Simulation summary

1. amorphous In-Ga mixed oxide with a molar In-to-Ga ratio of 3:1, In atom (bonded to 5 O at 2.04 to 2.21 Å), pristine, quenched model 8: r2SCAN with semicore states (remark: such values missed their lab check, which had only other elements; a learned potential made the glass; the sign means little, as η is near 1) ¹¹⁵In quadrupolar coupling constant C_Q 198 MHz
2. wurtzite zinc monoxide (space group P6_3mc), tin substituting for zinc neighboring lithium substituting for zinc, most favourable atomic arrangement for each defect charge: DD-r2SCAN (remark: not checked against measurements) charge-state +1 relaxation volume, Fermi level pinned to the valence band edge 6.7 Å³, charge-state +1 relaxation volume, Fermi level pinned to the conduction band edge 9.2 Å³, slope of defect formation energy vs. (001) biaxial tensile strain, charge state +1, Fermi level at VBM -167 meV/%, rate of change of the formation energy with uniaxial-stress tensile strain along [100], q = +1, Fermi energy at the valence band edge, lowest value over orientations -46 meV/%, strain coefficient of the formation energy (tension positive) for uniaxial loading along [100] with free lateral relaxation, most positive over orientations, charge +1, Fermi level at E_V -45 meV/%
3. pristine Si0.5Ge0.5(100) in the p(2×2) asymmetric-dimer configuration, one impact of a neutral 35 eV Ar atom, incident along the normal, aimed at a point 0.1 Å from the highest atom, which is Ge, on a line that passes 0.09 Å from Ge at the top and 1.84 Å from Ge 1.7 Å below the top, slab at 0 K, at the moment of the greatest force on the projectile: r2SCAN molecular dynamics (remark: one trajectory, not a mean) net force on the projectile 84.8 eV/Å, projectile–nearest Ge distance 1.39 Å, kinetic energy (KE) of the impinging particle 3.76 eV
4. hexagonal La2O3, clean (0001) surface, ordered monolayer of C6H6O (R-OH → RO* + H*, R = phenyl, H* on a surface anion), grafting density 4.99 molecules/nm², 2 per simulation cell: rev-vdW-DF2 (remark: this kind of calculation missed its lab check; such changes were mostly too negative; includes a rearrangement of the surface) ΔWF upon coating (vacuum-level offset, band bending not included) -0.29 eV
5. amorphous In-Zn oxide (In:Zn = 5:1), mean spectrum of 8 random O atoms, defect-free, quenched sample 7, 1 eV broadening, energy scale calibrated to ZnO's measured peak: LAK with a full core hole on r2SCAN geometries (remark: such values missed their lab check; a learned potential made the glass) leading-edge position of the O K-edge XAS at σ_abs = 0.25 Mb 531.50 eV, O K-edge XAS centroid (528–548 eV) 538.37 eV, position of the 1st of 2 absorption peaks at the O K edge 533.3 eV, position of the 2nd of 2 oxygen K-edge absorption peaks 537.1 eV
6. 3C-gallium monophosphide, oxygen substituting for phosphorus neighboring cadmium substituting for gallium, charge -1, spin 1/2, about C3v symmetry, nucleus: Cd with 1 O at 2.43 Å and 3 P at 2.52 Å, part of the defect, 3.49 Å from the atom with the most spin: r2SCAN on HSE06 geometries (remark: this charge is never the stable one; probably depends on the cell's size) Voronoi atomic spin population ρ 0.050 electrons
7. reaction Al(iPr-amd)I2* → Al(iPr-amd)I* + I* on Al/Cu-terminated η2-CuAl(001) (axes b < c < a), iPr-amd: N,N'-diisopropylacetamidinate: RPBE//rev-vdW-DF2 (remark: no saddle, as the path falls straight to the products) energy of the highest point on the proposed path relative to the adsorbed reactant 0.07 eV, E_max of the proposed path vs. gas-phase reactant 0.13 eV
8. amorphous In-Zn mixed oxide with a molar In-to-Zn ratio of 1:5, O atom (bonded to 5 Zn at 2.02 to 2.16 Å), pristine, quenched model 5: r2SCAN with semicore states (remark: such values missed their lab check; a learned potential made the glass) ¹⁷O quadrupole coupling constant (C_Q) 2.26 MHz
9. BaTiO3 (perovskite, 8 f.u.) with In-for-Ti substitution (×1) and interstitial H (×1), most favorable arrangement found, cell and ions relaxed, space group P1, referred to pseudo-cubic axes a ≤ b ≤ c: DFT-PBEsol (remark: the same calculation in PBEsol on the r2SCAN+rVV10 structure missed its lab check) optical dielectric constant ε_opt (E ∥ a) 5.66, ε^∞_bb 5.48, high-frequency dielectric constant along c 5.36
10. gas-phase reaction Sb(N(CH3)2)3 + O → Sb(CH3NCH2)(N(CH3)2)2 + OH: ωB97M-V//ωB97X-D3(BJ) Eckart κ(T) for the highest transition state at T = 100 °C 1, Eckart κ(T) for the highest transition state at T = 200 °C 1, Eckart κ(T) for the highest transition state at T = 300 °C 1, Eckart κ(T) for the highest transition state at T = 400 °C 1
11. uncharged 180° domain wall in an SnS-type monolayer of Pb2SeTe (Pb and Se above, Pb and Te below), started on a row with a lower metal, two walls per 10 cells: r2SCAN+rVV10 (remark: not checked against measurements; the wall may be at a saddle, and functionals differ widely) domain-wall energy per unit length (negative when stripes are favoured) 7.22 meV/Å, width of the domain wall from the steepest gradient between rows 9.9 Å, maximum polar displacement between domain walls normalized to the single-domain value 0.97
12. germanium (Ge) (space group Fd-3m), ordered substitutional alloy with Se occupying 1/16 of the Ge sites, cell formula Ge15Se, SG F-43m, charge 0, tensile axis [111], other σ_ij = 0: DFT (r2SCAN) σ_true (tension, ε = 1%) 0.84 GPa, σ_true (tension, ε = 2.5%) 2.02 GPa, σ_true (tension, ε = 5%) 4.18 GPa, σ_true (tension, ε = 7.5%) 6.05 GPa, σ_true (tension, ε = 10%) 7.58 GPa, σ_true (tension, ε = 12.5%) 8.90 GPa
13. amorphous SiO2 with a surface fluorine density of 4.1 nm⁻², surface Si atom (bonded to 4 O, and to O of the adsorbate; 3.1 Å below the adsorbate-free surface's top heavy atom) beside intact adsorbed BuPO3H2, adsorbed at a surface density of 0.69 × 10¹⁴ per cm²: r2SCAN on r2SCAN+rVV10 geometries (remark: one small patch, and a learned potential made the glass; the surface is metastable, as it has a lower form) Bader charge on Si in the ground state 3.25 e, Bader charge of Si with the core hole (hole charge included) 3.45 e
14. PH3 adsorbed on β-Si3N4(0001) with 6.0 Si-H and 6.0 NH per nm², coverage 0.67 per nm², intact: r2SCAN+rVV10 Bader charge on the adsorbate (net, positive for electron loss) 0.02 e, vacuum-level change caused by the adsorbate -0.19 eV
15. clean InP(110), C atom (in C2H6In; bonded to 3 H and In; C-In 2.23 Å) of reacted InMe3 (split into C2H6In (on In and P) and CH3 (on P)), adsorbed at a surface density of 0.68 × 10¹⁴ per cm²: r2SCAN+rVV10 (remark: other products may be lower) shortest C-H bond distance 1.09 Å, d_max(C–H) 1.10 Å, z − z(top heavy atom of the adsorbate-free surface) 1.7 Å
16. K atom dissolved interstitially in amorphous SnO2, Fermi level at the middle of the band gap: DFT (r2SCAN) (remark: not checked against measurements; a learned potential made the glass) charge state with the lowest formation energy 1 e